DFT results

Compound	System	Theory	Remark	Result
amorphous Al₂O₃ with a surface F coverage of 7.2 nm⁻²	etch step HF(g) → F (on 1 Al) + H (on 1 O) (HF splitting its H-F bond, starting over Al and O), 1.11 nm² cell	r2SCAN+rVV10	one patch of a glass that a learned potential made; the product has a lower form; the surface is metastable, as it has a lower form	change in the cell's outward dipole (with the products adsorbed, from the surface before the step) -0.14 e Å
low-cristobalite SiO₂(101) surface with 4.9 F per 100 Å²	etch step (*O)2SiF2 + CH3F(g) → (*O)SiF3 + *OCH3 (CH3F breaking the Si-O back bond; once the site has reacted with 1 HF), 1.63 nm² cell	r2SCAN+rVV10	-	change in the cell's outward dipole (with the products adsorbed, from the surface before the step) 0.15 e Å
Si(110):H (1 H per top Si)	etch step (*Si)(*SiH)2Si(OH) + H2O2(g) → (*SiH)2Si(OH)2 + *Si(OH) (H2O2 breaking the Si-Si back bond), 1.25 nm² cell	r2SCAN+rVV10	-	change in the cell's outward dipole (after the step, with any gaseous product gone, from the surface before the step) 0.15 e Å
β-Si₃N₄(0001) surface with 6.0 NH₂ groups and 6.0 NH groups per nm²	etch step (*N)2(*NH)Sn(NH2) + HF(g) → (*N)2(*NH)SnF + NH3(g) (HF replacing NH2; Sn in place of the reacting Si atom), 1.50 nm² cell	r2SCAN+rVV10	-	change in the cell's outward dipole (after the step, with any gaseous product gone, from the surface before the step) -0.25 e Å
Si₀.₅Ge₀.₅(100)(2×1) with two H per dimer (one on each atom)	etch step (*GeH)(*Si)2SiH + HCl(g) → (*GeH)(*Si)SiHCl + *SiH (HCl breaking the Si-Si back bond), at the Si that starts bonded to H at 1.49, Si at 2.35, Si at 2.36 and Ge at 2.46 Å, whose 2.36 Å bond breaks, 1.22 nm² cell	r2SCAN+rVV10	one random arrangement of the alloy	change in the cell's outward dipole (at the transition state, from the surface before the step) -0.22 e Å; Hirshfeld charge of the reacting Cl atom (at the transition state) -0.23 e; Hirshfeld charge of the reacting H atom (at the transition state) -0.04 e; change in the cell's outward dipole (with the products adsorbed, from the surface before the step) -0.14 e Å
clean AlN(112̄0) slab	neutral In atom on Al's site, 1.07 nm² cell	r2SCAN+rVV10	-	change in the cell's outward dipole (with In in the top atomic layer, from the slab with In in the fifth atomic layer) 0.09 e Å; change in the cell's outward dipole (with In in the second atomic layer, from the slab with In in the fifth atomic layer) -0.01 e Å; change in the cell's outward dipole (with In in the third atomic layer, from the slab with In in the fifth atomic layer) 0.03 e Å; change in the cell's outward dipole (with In in the fourth atomic layer, from the slab with In in the fifth atomic layer) 0.01 e Å
NH₂- and H-covered (101̄0) face of AlN (one NH₂ on each topmost aluminum, one H on each topmost nitrogen)	etch step *Al + *NH2 + HF(g) + HF(g) → *Al-F + HF(g) + NH3(g) (HF turning NH2 into NH3, with a second HF as the proton's relay), 0.93 nm² cell	r2SCAN+rVV10	the saddle covers only a later part of the step	change in the cell's outward dipole (at the transition state, from the surface before the step) -0.17 e Å
(001)-oriented silicon with a chemisorbed hydrogen adlayer (2×1 reconstruction)	neutral N atom on Si's site, 2.36 nm² cell	r2SCAN+rVV10	includes a rearrangement of the surface; the dopant has lost some of that site's bonds	change in the cell's outward dipole (with N in the second atomic layer, from the slab with N in the ninth atomic layer) 0.03 e Å
Ge(111):H (1 H per top Ge)	etch step (*Ge)3GeH + HCl(g) → (*Ge)2GeHCl + *GeH (HCl breaking the Ge-Ge back bond), 1.25 nm² cell	r2SCAN+rVV10	-	change in the cell's outward dipole (at the transition state, from the surface before the step) -0.50 e Å; Hirshfeld charge of the reacting Cl atom (at the transition state) -0.30 e; Hirshfeld charge of the reacting H atom (at the transition state) -0.04 e; change in the cell's outward dipole (with the products adsorbed, from the surface before the step) -0.19 e Å
clean w-ZnO(101̄0)	etch step CF4(g) → CF3 (on 1 O) + F (on 2 Zn) (CF4 breaking its C-F bond), 1.34 nm² cell	r2SCAN+rVV10	-	change in the cell's outward dipole (with the products adsorbed, from the surface before the step) -0.25 e Å
clean Si(001)-2×1, strained by +1.5% in its plane	neutral C atom on Si's site, 2.44 nm² cell	r2SCAN+rVV10	-	change in the cell's outward dipole (with C in the sixth atomic layer, from the slab with C in the ninth atomic layer) 0.00 e Å